Calculated properties

crystal & space group & system & method & remark & result \\
\hline
Fe$_{7}$Rh$_{2}$Al & No. 123 & - & GGA-PBEsol & - & mean atomic volume 12 Å³ per atom \\
Mn(H2PO3)(H2PO2) & Cc & (010) surface & r2SCAN+U+rVV10 & - & surface energy σ 0.4 J/m² \\
Pb$_{2}$CdS$_{2}$F$_{2}$ (104) surface & No. 137 & - & r²SCAN & - & surface energy σ 0.4 J/m² \\
ScPt$_{2}$Zn (110) surface & No. 225 & - & r²SCAN & - & surface energy σ 1.2 J/m² \\
MnP-type ruthenium monoarsenide (011) surface & - & - & r²SCAN & on (011), next to Ru & energy barrier for H$_{2}$ dissociation from the molecularly adsorbed state (r²SCAN) 0.06 eV; transition-state energy E$_{TS}$ for dissociative adsorption of H$_{2}$ (r²SCAN) -0.35 eV; dissociative chemisorption energy of H$_{2}$ with fragments on neighbouring sites at the r²SCAN level -0.35 eV \\
Zr$_{3}$Cu$_{4}$Sn$_{4}$ & No. 121 & - & r²SCAN & - & heat of formation -0.3 eV per atom \\
Li$_{2}$FeTiO$_{4}$ & No. 74 & - & r2SCAN+U & - & heat of formation -2.5 eV per atom \\
Tl3Sc5O12 & Pm & (121) surface & r²SCAN & - & surface energy σ 1.2 J/m² \\